{"formula": "HgCo(SCN)4", "sg": "I-4", "xc": "DFT-r2SCAN", "square root of the c-axis mean-square displacement (MSD) of Hg at 298 K [Å]": 0.244, "Hg RMS displacement ⊥ c at 298 K [Å]": 0.170, "square root of the c-axis mean-square displacement (MSD) of Co at 298 K [Å]": 0.209, "Co RMS displacement ⊥ c at 298 K [Å]": 0.166, "square root of the c-axis mean-square displacement (MSD) of C at 298 K [Å]": 0.203, "C RMS displacement ⊥ c at 298 K [Å]": 0.172}
{"formula": "CdSbP", "sg": "C2", "xc": "r2SCAN+rVV10", "square root of the a-axis mean-square displacement of Cd at 298 K [Å]": 0.110, "u_rms(Cd) along b at 298 K [Å]": 0.143, "square root of the c-axis mean-square displacement (MSD) of Cd at 298 K [Å]": 0.140, "square root of the a-axis mean-square displacement of Sb at 298 K [Å]": 0.101, "u_rms(Sb) along b at 298 K [Å]": 0.106, "square root of the c-axis mean-square displacement (MSD) of Sb at 298 K [Å]": 0.097}
{"formula": "Eu(CH3ON)2(HCO2)3", "sg": "C2", "xc": "DFT-r2SCAN", "square root of the a-axis mean-square displacement of N at 298 K [Å]": 0.227, "u_rms(N) along b at 298 K [Å]": 0.147, "square root of the c-axis mean-square displacement (MSD) of N at 298 K [Å]": 0.193, "square root of the a-axis mean-square displacement of H at 298 K [Å]": 0.314, "u_rms(H) along b at 298 K [Å]": 0.265, "square root of the c-axis mean-square displacement (MSD) of H at 298 K [Å]": 0.269}
{"formula": "PdRuF6", "sg": "R-3", "xc": "DFT-r2SCAN", "square root of the c-axis mean-square displacement (MSD) of Pd at 298 K [Å]": 0.088, "Pd RMS displacement ⊥ c at 298 K [Å]": 0.095, "square root of the c-axis mean-square displacement (MSD) of Ru at 298 K [Å]": 0.080, "Ru RMS displacement ⊥ c at 298 K [Å]": 0.088, "square root of the c-axis mean-square displacement (MSD) of F at 298 K [Å]": 0.126, "F RMS displacement ⊥ c at 298 K [Å]": 0.119}
{"formula": "MnCrVS4", "sg": "Cm", "xc": "DFT-r2SCAN", "square root of the a-axis mean-square displacement of V at 298 K [Å]": 0.076, "u_rms(V) along b at 298 K [Å]": 0.081, "square root of the c-axis mean-square displacement (MSD) of V at 298 K [Å]": 0.077, "square root of the a-axis mean-square displacement of S at 298 K [Å]": 0.082, "u_rms(S) along b at 298 K [Å]": 0.079, "square root of the c-axis mean-square displacement (MSD) of S at 298 K [Å]": 0.078}
{"formula": "Mn2P2S7", "sg": "C2", "xc": "DFT-r2SCAN", "square root of the a-axis mean-square displacement of Mn at 298 K [Å]": 0.144, "u_rms(Mn) along b at 298 K [Å]": 0.128, "square root of the c-axis mean-square displacement (MSD) of Mn at 298 K [Å]": 0.130, "square root of the a-axis mean-square displacement of P at 298 K [Å]": 0.110, "u_rms(P) along b at 298 K [Å]": 0.114, "square root of the c-axis mean-square displacement (MSD) of P at 298 K [Å]": 0.105}
{"formula": "BeGeAsP", "sg": "Cc", "xc": "DFT-r2SCAN", "square root of the a-axis mean-square displacement of As at 298 K [Å]": 0.074, "u_rms(As) along b at 298 K [Å]": 0.074, "square root of the c-axis mean-square displacement (MSD) of As at 298 K [Å]": 0.074, "square root of the a-axis mean-square displacement of P at 298 K [Å]": 0.075, "u_rms(P) along b at 298 K [Å]": 0.075, "square root of the c-axis mean-square displacement (MSD) of P at 298 K [Å]": 0.074}
{"formula": "ZnScInF6", "sg": "P312", "xc": "DFT-r2SCAN", "square root of the c-axis mean-square displacement (MSD) of Zn at 298 K [Å]": 0.172, "Zn RMS displacement ⊥ c at 298 K [Å]": 0.119, "square root of the c-axis mean-square displacement (MSD) of Sc at 298 K [Å]": 0.159, "Sc RMS displacement ⊥ c at 298 K [Å]": 0.116, "square root of the c-axis mean-square displacement (MSD) of In at 298 K [Å]": 0.196, "In RMS displacement ⊥ c at 298 K [Å]": 0.197}
{"formula": "CdAl2SeS3", "sg": "P1", "xc": "DFT-r2SCAN", "square root of the a-axis mean-square displacement of Cd at 298 K [Å]": 0.117, "u_rms(Cd) along b at 298 K [Å]": 0.114, "square root of the c-axis mean-square displacement (MSD) of Cd at 298 K [Å]": 0.126, "square root of the a-axis mean-square displacement of Al at 298 K [Å]": 0.101, "u_rms(Al) along b at 298 K [Å]": 0.101, "square root of the c-axis mean-square displacement (MSD) of Al at 298 K [Å]": 0.097}
{"formula": "Sr2GaAlSe5", "sg": "Cmc21", "xc": "r2SCAN+rVV10", "square root of the a-axis mean-square displacement of Sr at 298 K [Å]": 0.090, "u_rms(Sr) along b at 298 K [Å]": 0.118, "square root of the c-axis mean-square displacement (MSD) of Sr at 298 K [Å]": 0.118, "square root of the a-axis mean-square displacement of Ga at 298 K [Å]": 0.093, "u_rms(Ga) along b at 298 K [Å]": 0.107, "square root of the c-axis mean-square displacement (MSD) of Ga at 298 K [Å]": 0.097}
{"formula": "Cu2ZnSnSe3S", "sg": "Cm", "xc": "DFT-r2SCAN", "square root of the a-axis mean-square displacement of Cu at 298 K [Å]": 0.132, "u_rms(Cu) along b at 298 K [Å]": 0.128, "square root of the c-axis mean-square displacement (MSD) of Cu at 298 K [Å]": 0.134, "square root of the a-axis mean-square displacement of Zn at 298 K [Å]": 0.114, "u_rms(Zn) along b at 298 K [Å]": 0.114, "square root of the c-axis mean-square displacement (MSD) of Zn at 298 K [Å]": 0.113}
{"formula": "Co3FeO8", "sg": "Cc", "xc": "r2SCAN+U", "square root of the a-axis mean-square displacement of O at 298 K [Å]": 0.069, "u_rms(O) along b at 298 K [Å]": 0.069, "square root of the c-axis mean-square displacement (MSD) of O at 298 K [Å]": 0.077}